Computed values

| crystal | system | theory | remark | result |
|---|---|---|---|---|
| reaction N2H4* → 2 NH2* on Ru(0001) precovered with 0.6 cymene per nm² | 1.59 nm² cell, cymene: p-cymene | RPBE//rev-vdW-DF2 | any barrier to entering the layer is left out | apparent activation barrier, referenced to the gas-phase reactant -0.19 eV |
| nickel disilicide (NiSi2) | (132) face, fluorite structure, unreconstructed, terrace ending in a whole Si-Ni-Si layer, vicinal to (111), lowest-energy edge termination in PBEsol at midway chemical potentials, whose least coordinated atom is Si with 5 neighbours, stoichiometric | r2SCAN+rVV10 on rescaled PBEsol geometries | not checked against measurements | γ_surf 1.60 J/m2 |